Calculated properties

formula & system & functional & remark & result \\
\hline
amorphous Si3N4 with 4.3 NH2 and 4.3 NH per nm² & etch step (*N)SiF3 + HF(g) + NH3(g) → *NH + NH3(g) + SiF4(g) (HF breaking the last Si-N back bond, with NH3 as the proton's relay; once the site has reacted with 2 HF), at the Si that starts bonded to F at 1.57, F at 1.58, F at 1.59 and N at 1.68 Å, whose 1.68 Å bond breaks, 1.16 nm² cell & r²SCAN+rVV10 & one patch of a glass that a learned potential made; one site of one small amorphous model; the reference surface relaxed to a lower form; the surface is metastable, as it has a lower form & zero-point energy correction to the barrier relative to the adsorbed reactant -0.03 eV; zero-point energy difference, transition state minus isolated reactants 0.12 eV; zero-point vibrational energy (ZPVE) correction to the coadsorption energy of the two unreacted molecules 0.15 eV \\
CO adsorbed on AlN(0001) with OH on 3/4 of the top Al atoms and H2O on the remaining 1/4 & molecularly adsorbed at 1.00 per nm² & rev-vdW-DF2//r²SCAN+rVV10 & not checked against measurements; the slab has an unscreened polarization field; the surface is metastable, as it has a lower form & adsorbate binding energy E_b (more negative = stronger binding) -0.15 eV \\
hydroxylated monoclinic ZrO2(001) surface (7.5 bridging OH/nm²) & surface O atom (bonded to 2 Zr, and to Al of the adsorbate; 0.2 Å below the adsorbate-free surface's top heavy atom) beside the adsorbed product of the step O-H* + AlMe2Cl → O-AlMeCl* + CH4, adsorbate coverage of 0.93 per nm² & r²SCAN+rVV10 & the product may have lower forms & O-Zr bond length (min) 2.04 Å; d_max(O–Zr) 2.16 Å; substrate–adsorbate bond distance d(O–Al) 1.84 Å \\
bixbyite-phase In2O3(111) after hydroxylation, with 3.4 OH/nm² in bridging positions & F atom (in F5W; bonded to W; F-W 1.89 Å) of the adsorbed product of the step O-H* + WF6 → O-WF5* + HF, adsorbate coverage of 0.56 per nm² & r²SCAN ΔSCF on r²SCAN+rVV10 geometries & not checked against measurements; the product may have lower forms & initial-state contribution to the F 1s core-level shift relative to F bonded to W in gas-phase WF6 -2.64 eV \\